DFT results

We ran HSE06 on r²SCAN geometries on Si-site-doped SiGe (F-43m) with 3.7×10²⁰ Sb atoms per cm³ (1.56% of that sublattice) (long-range-ordered alloy, regularly spaced neutral dopants, constrained to the pristine r2SCAN cell, no SO coupling) (remark: not checked against measurements) and found that its L-valley energy relative to the conduction band minimum in the undoped host is 0.427 eV and its dopant-induced change in the L-valley offset from the conduction band edge is 0.000 eV.
We ran r²SCAN-D4//PBE0-D3(BJ) on the gas-phase reaction Cu(nacnac)(PMe3) → Cu(nacnac) + PMe3 (nacnac: N,N'-dimethyl-2,4-pentanediiminato) (remark: this method missed its lab check) and found that its bond dissociation enthalpy at 298 K is 160.9 kJ mol⁻¹.
We ran DFT (r2SCAN) on a Zn atom (bonded to 4 O; 3.23 Å from the defect) at an O vacancy holding one H (charge +1; as H on metal; the missing O was bonded to 1 Ga and 2 Zn; nearest metals Ga at 1.8 Å, Zn at 2.0 Å, Zn at 2.3 Å, Zn at 2.9 Å and Zn at 3.2 Å) in amorphous oxide with a metal composition of In:Ga:Zn = 5:1:3 (remark: such values missed their lab check; a learned potential made the glass) and found that its ⁶⁷Zn NQCC (C_Q) is 12.1 MHz and its asymmetry parameter η of the electric field gradient tensor is 0.20.
When the reaction Ir(acac)3(g) + 24 N2O(g) → Ir(s) + 15 CO2(g) + 21/2 H2(g) + 24 N2(g) (acac: acetylacetonate) is calculated with rev-vdW-DF2 (remark: this method missed its lab check, putting depositions too far uphill), the ΔE_elec of reaction is -52.38 eV, the reaction Gibbs energy at 200 °C with all gaseous species at partial pressures of 1 bar is -71.73 eV, the reaction Gibbs energy at 300 °C with all gaseous species at partial pressures of 1 bar is -75.10 eV and the reaction Gibbs energy at 400 °C with all gaseous species at partial pressures of 1 bar is -78.53 eV.
When the gas-phase ion-pair formation e⁻ + ZrCl(OH)2 → ZrCl(OH)⁺ + OH⁻ + e⁻ is calculated with PBE0-D3(BJ)//ωB97X-D3(BJ) (remark: not checked against measurements), the thermochemical threshold E_th(0 K) is 10.65 eV.
When the reaction O-H* + AlMe2(OiPr) → O-AlMe2* + iPrOH (AlMe2(OiPr) = isopropoxodimethylaluminium) at a full inhibitor layer of aniline (bound by aniline + OH* → C6H6N* + H2O; 4.5 per nm²), less one molecule per cell, on amorphous Al2O3 with 7.2 OH/nm² (1.11 nm² surface unit cell, gas-phase pressure of 10 Pa) is calculated with transition-state theory on HSE06-D3(BJ)//r²SCAN+rVV10 (remark: not checked against measurements; an unconfirmed saddle; one patch of a glass that a learned potential made; the slab has a lower form; with estimated vibrations), the log10 of the site-normalised net rate (s⁻¹) at 150 °C, parallel reactions not considered is -4.3, the log10 of the site-normalised net rate (s⁻¹) at 250 °C, parallel reactions not considered is -4.6 and the log10 of the site-normalised net rate (s⁻¹) at 350 °C, parallel reactions not considered is -4.8.
When a B_Si-P_Si pair in beta-Si3N4 (charge -1, spin 1/2, about C1 symmetry, nucleus: Si with 4 N at 1.73 to 1.74 Å, 4.89 Å from the atom with the most spin) is calculated with hybrid DFT (HSE06) (remark: this charge is never the stable one; the isotropic part lacks core polarization), the ²⁹Si isotropic hf coupling (A_xx + A_yy + A_zz)/3 is -33.3 MHz and the anisotropic part b of the silicon-29 hyperfine interaction (where A∥ = a + 2b) is -1.83 MHz.
When a free-standing (111) film of 5 cation layers cut from rhombohedral (R3) HfO2 (indexed on a 5.1 × 5.1 × 5.1 Å cell, with 2 H2O taken up on each face per 44 Å² cell, faces named by its polarization as cut) is calculated with one-shot HSE06 on r²SCAN+rVV10 orbitals and geometries (remark: not checked against measurements; the film left that phase as it relaxed, and what it became depends on the search; sensitive to the arrangement of H; the k-mesh can miss a band edge), the ionization energy I at the face with positive polarization charge is 7.60 eV, the ionization energy of the negative polar surface is 7.60 eV, the χ (P⁺ surface) is 1.27 eV, the E_ea (negatively polarised face) is 1.27 eV and the computed E_g (counting any surface states) is 6.3 eV.
When the reaction SiHI* → SiI* + H* on Si/Ti-terminated C54-TiSi2(131) (axes a < b < c) is calculated with r²SCAN+rVV10//rev-vdW-DF2 (remark: not checked against measurements; the surface itself rearranges), the energy of reaction with all species adsorbed separately is 0.67 eV.
When the Ag_Al defect in theta-Al2Cu is calculated with DFT (PBEsol) (remark: not checked against measurements), the change in defect formation energy at -1.5% volumetric strain under hydrostatic deformation is 10 meV, the change in defect formation energy at +1.5% volumetric strain under hydrostatic deformation is -9 meV, the strain-induced change in formation energy, (001) biaxial strain of -2% is 84 meV, the strain-induced change in formation energy, (001) biaxial strain of +2% is -116 meV, the formation energy relative to the unstrained crystal at -1% strain under [100] uniaxial stress is 14 meV and the formation energy relative to the unstrained crystal at +1% strain under [100] uniaxial stress is -19 meV.
When antipolar orthorhombic (Pbca) Hf0.5Zr0.5O2 with Gd on 12.5% of the cation sites, Ti on 6.25% of the cation sites and compensating vacancies on 3.12% of the O sites (stress-free, one quasi-random Hf13Zr13Gd4Ti2O62 cell) is calculated with r²SCAN+rVV10, the average effective coordination number of Gd is 6.6, the mean bond length of gadolinium atoms is 2.299 Å, the average effective coordination number of Hf is 6.7, the mean bond length of hafnium atoms is 2.131 Å, the average effective coordination number of Zr is 6.5 and the mean bond length of zirconium atoms is 2.141 Å.
We ran PBEsol on HSE06 geometries on interstitial O in MgO (Fm-3m) (charge +1, spin 1/2, about C2h symmetry) and found that its combined contribution of all magnesium atoms to the net spin magnetisation is 0.01 electrons and its combined contribution of all oxygen atoms to the net spin magnetisation is 0.99 electrons.
We ran transition-state theory on HSE06-D3(BJ)//r²SCAN+rVV10 on the ligand transfer F* + SiHCl(CH3)2 → Cl* + SiHF(CH3)2, which hands Cl to a top Zr atom (originally bonded to 5 F and 3 O) on fluorinated monoclinic ZrO2(-111) surface at a F coverage of 18.0 nm⁻² (A = 1.33 nm² per surface cell) (remark: r2SCAN+rVV10 missed its lab check on barriers; a lower path may exist; the starting site has a lower form; the surface is metastable, as it has a lower form) and found that its log10 of the rate of passing over the activation barrier in s⁻¹ per available site, gas reactant at 1 Torr, 150 °C is -10.8, its log10 of the rate of passing over the activation barrier in s⁻¹ per available site, gas reactant at 1 Torr, 250 °C is -8.6, its log10 of the rate of passing over the activation barrier in s⁻¹ per available site, gas reactant at 1 Torr, 350 °C is -7.2, its log10 of the rate constant (s⁻¹) from the adsorbed state at 150 °C is -7.0, its log10 of the rate constant (s⁻¹) from the adsorbed state at 250 °C is -3.3 and its log10 of the rate constant (s⁻¹) from the adsorbed state at 350 °C is -0.8.
When the sublimation 2 PbBr2(s) → Pb2Br4(g) (chain structure, space group Pnma, 4 formula units per primitive cell) is calculated with PBE0-D4//rev-vdW-DF2 (remark: the same calculation in rev-vdW-DF2 missed its lab check on differences between like compounds), the static-lattice sublimation energy is 244.3 kJ mol⁻¹ and the enthalpy of sublimation at 298 K is 239.5 kJ mol⁻¹.
When Ruddlesden-Popper Sr3Ti2O7 with 2 La_Sr + 2 Sc_Ti in a supercell of 2 formula units (lowest arrangement found, stress-free, space group P-1, the ideal Ruddlesden-Popper cell's axes a ≤ b, single domain at 0 K and fixed strain) is calculated with r²SCAN+rVV10 with PBEsol's Born charges and ε∞ (remark: this method missed its lab check; a very soft mode makes the permittivity uncertain along one axis), the average static permittivity ⟨ε_s⟩ is 45.5, the static relative permittivity along the a axis is 56.2, the static relative permittivity along the b axis is 51.6 and the static relative permittivity along the c axis is 28.7.
When the fragmentation pathway [MgF(OH)]⁺ → Mg(OH) + [F]⁺ (gas phase) is calculated with ωB97M-V//ωB97X-D3(BJ) (remark: not checked against measurements), the D(0 K) is 12.68 eV.